Task: estimate the PET-OMat-S (machine-learned potential) result for the (11-20) surface of InGa3C3 (P-6m2) (8.6 Å film).
Answer: surface energy 1.2 J/m²

Q: What does MACE-MPA-0 (machine-learned potential) give for CdTiO3 (cadmium titanium oxide) (R3c)?
A: The formation energy is -2.4 eV per atom.
In the lab, CdTiO3 (hexagonal, R-3) shows a formation enthalpy of -2.4597 eV/atom (298 K).

Q: What does DFT (LDA) give for the oP10-iron tetraboride (010) surface (10.5 Å thick film)?
A: The work function is 6.0 eV.

Q: What does PW91 give for the MgZn3S2Se2 (11-20) surface (P3m1) (6.0 Å thick film)?
A: The electron affinity is 3.6 eV.

Task: estimate the LAK result for the (111) surface of Cs2GeCl6 (Fm-3m) (5.7 Å film).
Answer: electron affinity 3.8 eV

Task: estimate the DFT (PBEsol) result for CoAg2Cu (C2/m).
Answer: lowest optical phonon at the zone centre (negative if imaginary) 101.6 cm⁻¹

Task: estimate the MACE-MPA-0 (machine-learned potential) result for AgAu7Zn8 (Pm-3m).
Answer: bulk modulus 114 GPa

Task: estimate the DFT (LDA) result for the ScInN2 (100) surface (C2/m) (20.4 Å thick film).
Answer: electron affinity 2.8 eV